DFT results

Q: What does r2SCAN give for Th2Fe2In (Cmmm)?
A: The electric field gradient Vzz at Th is -9.02 ×10²¹ V/m², the EFG asymmetry parameter η at the Th site is 0.31, the magnitude of e²qQ/h at the Th site is 678 MHz, the position of the highest-frequency peak in the thorium NQR spectrum is 200 MHz, the electric field gradient Vzz at Fe is 6.44 ×10²¹ V/m² and the EFG asymmetry parameter η at the Fe site is 0.54.

Task: estimate the r2SCAN+U+rVV10 result for WO3N2H4 (P3221).
Answer: electric field gradient Vzz at W 18.5 ×10²¹ V/m², EFG asymmetry parameter η at the W site 0.44, electric field gradient Vzz at N 8.84 ×10²¹ V/m², EFG asymmetry parameter η at the N site 0.87, magnitude of e²qQ/h at the N site 4.37 MHz and position of the highest-frequency peak in the nitrogen NQR spectrum 4.23 MHz

Task: estimate the r2SCAN result for AuAgPd3Sr (P-6m2).
Answer: electric field gradient Vzz at Sr 4.24 ×10²¹ V/m², EFG asymmetry parameter η at the Sr site 0.00, magnitude of e²qQ/h at the Sr site 31.3 MHz, position of the highest-frequency peak in the strontium NQR spectrum 5.21 MHz, electric field gradient Vzz at Pd 6.41 ×10²¹ V/m² and EFG asymmetry parameter η at the Pd site 0.69

Q: What does r2SCAN give for PdNa2TeO6 (P-31c)?
A: The electric field gradient Vzz at O is -13.0 ×10²¹ V/m², the EFG asymmetry parameter η at the O site is 0.65, the magnitude of e²qQ/h at the O site is 8.03 MHz and the position of the highest-frequency peak in the oxygen NQR spectrum is 2.25 MHz.